DFT results

| Crystal | Symmetry | System | Functional | Remark | Result |
|---|---|---|---|---|---|
| Pb6SSe3Te2 | Pmm2 | Sn substituting for Pb (site 2 of 6), 1 in 12 | r²SCAN | - | length of lattice vector a 4.410 Å; b lattice parameter 6.280 Å; c-axis length 13.32 Å; average distance from the dopant site to its 6 nearest neighbors 3.100 Å; atomic volume change ΔΩ/Ω0 -0.268 % |
| MgCaGe | P4/nmm | Sb_Ge, 1 of 8 replaced | DFT-LDA | doubtful | total magnetic moment per cell 0.000 Bohr magnetons; max. atomic spin moment ms 0.000 Bohr magnetons |
| K2LiBO3 | C2 | substitutional Zn on the B site, 1 in 4 | r²SCAN | - | total magnetic moment per cell 1 Bohr magnetons; max. atomic spin moment ms 0.282 Bohr magnetons |
| Pd₅NbMg₄ | P4/mmm | - | PET-MAD-S 1.6 (machine-learned potential) | without LO-TO splitting | top zone-centre optical mode 305 1/cm |
| Ge₉C | R3m | - | GGA-PBEsol | - | lowest zone-centre optic mode frequency (negative when imaginary) 46.53 1/cm |
| SrLi₄As₂ | R-3m | (11-20)-oriented surface, d_slab = 6.6 Å | HSE | - | computed band gap 1.1 eV |
| SnTi₃ | Pm-3m | Pb_Sn, 1 of 8 replaced | GGA-PBEsol | - | density of states within about 0.4 eV of the Fermi energy 1.470 states/eV per atom |
| OsZrAs | P-62m | (10-10)-oriented surface, d_slab = 11.3 Å | HSE | - | E_vac − EF 3.9 eV |
| Ti2VC2 | C2/m | neutral V-on-Ti antisite (4-fold site), 30-atom cell | HSE | - | density of states within about 0.4 eV of the Fermi energy 0.398 states/eV per atom |
| ZnFrI₃ | Cmc2₁ | (010)-oriented surface, d_slab = 7.4 Å | HSE | - | computed smallest valence-to-conduction band gap at the same k-point 4.295 eV |
| VNiGe | Pnma | (001) surface, 10.5 Å film | GGA-PBEsol | - | density of states within about 0.2 eV of the Fermi energy 0.882 states/eV per atom |
| Zn₂CdS₃ | Imm2 | v_S× (next to 1 Cd and 3 Zn), 30 atoms per supercell | vdW-DF-cx | - | computed largest eigenvalue gap in the neighborhood of the Fermi level 2.060 eV; computed highest occupied to lowest unoccupied eigenvalue gap 2.060 eV |
| Al₅NP₄ | Imm2 | - | PET-MAD-S 1.6 (machine-learned potential) | - | bulk modulus 95 GPa |
| NpAsS | P4/nmm | (100)-oriented surface, d_slab = 7.6 Å | SOGGA | - | magnetization M 1.3 μB per atom |
| SnIn₅Sr₃Ba₂ | P-6m2 | - | r²SCAN | - | length of lattice vector a 6.196 Å; c-axis length 11.29 Å |
| Al₄Pt₂Rh | R-3m | - | optB88-vdW | - | density of states within about 0.2 eV of the Fermi energy 0.140 states/eV per atom |
| Co₆Ru | R-3m | Ni_Ru, dopant: Ni, 14.3% | r²SCAN | - | density of states within about 0.4 eV of the Fermi energy 0.820 states/eV per atom; spin polarisation near the Fermi level -49.39 %; total magnetic moment per cell 84.13 Bohr magnetons; max. atomic spin moment ms 2.017 Bohr magnetons |
| CuFe₄Ni₃ | Cmmm | - | r²SCAN | - | computed band gap 0.0 eV |
| In₈Te₃Se₄S | Pm | As_Te (site 1 of 3), 1 of 6 replaced | r²SCAN+D3(BJ) | - | length of lattice vector a 7.123 Å; b lattice parameter 4.133 Å; c-axis length 16.88 Å; average distance from the dopant site to its 3 nearest neighbors 2.594 Å; atomic volume change ΔΩ/Ω0 -2.104 % |
| Zr₃HfC₂N₂ | Pmm2 | Ti_Zr (site 3 of 3), 1 of 12 replaced | HSE | - | substitution energy E_sub 0.4 eV |
| CdMgSTe | R3m | (11-20)-oriented surface, d_slab = 6.5 Å | HSE | - | mean nearest-neighbour (NN) spacing 2.525 Å; vertical distance between the film's topmost and bottommost nuclei 5.062 Å; minimum atomic pair distance r_min 2.361 Å |
| CrBaO₄ | Cmcm | (100)-oriented surface, d_slab = 7.7 Å | r²SCAN | - | γ_surf 0.2 J/m^2 |
| HfTeHI | R3m | freestanding sheet, 2 ML | SCAN | doubtful | EA 2.4 eV |
| CoNiGe | - | (10-10) film, about 11 Å thick (on the ordered crystal's own axes), with Ru for the outermost Co | r²SCAN | - | density of states within about 0.2 eV of the Fermi energy 0.646 states/eV per atom; spin polarisation near the Fermi level -33.76 %; max. atomic spin moment ms 1.632 Bohr magnetons |
| elpasolite NaCs₂SbCl₆ | - | v_Cl×, 40 atoms per supercell | GGA-PBEsol | - | total magnetic moment per cell 1 Bohr magnetons; max. atomic spin moment ms 0.354 Bohr magnetons |
| KNaPdSe2 | Cmc21 | - | GGA-PBEsol | - | effective mass of electrons 0.56 m₀ |
| Ru₂TaMg | Fm-3m | Hf_Ta, dopant: Hf, 25% | MN12-SX | - | density of states within about 0.4 eV of the Fermi energy 0.532 states/eV per atom |
| ordered PdIn₀.₅Al₀.₅ | - | (110)-oriented slab, approx. thickness 9 Å, Zn instead of the outermost Al | HSE | doubtful | density of states within about 0.2 eV of the Fermi energy 0.322 states/eV per atom |
| VSiO₃ | C2/c | (001)-oriented surface, d_slab = 5.0 Å | GGA-PBEsol | not the ground state | E_vac − EF 4.7 eV |
| AlPd₂ | Pnma | (100)-oriented surface, d_slab = 10.8 Å | HISS+SOC | - | density of states within about 0.2 eV of the Fermi energy 0.284 states/eV per atom |
| AgCaSr | C2/m | (001)-oriented surface, d_slab = 14.5 Å | r²SCAN | - | E_vac − EF 2.7 eV |
| ZrKF₅ | Immm | (001)-oriented surface, d_slab = 9.1 Å | GGA-PBEsol | - | computed band gap 6.1 eV |